{"formula": "AlGaPAs", "sg": "#26", "xc": "B3LYP", "remark": "doubtful: it includes the strain energy of another functional's geometry", "E_mix (ref. Al2PAs and Ga2PAs, both Pmc21) [meV per atom]": 2.381}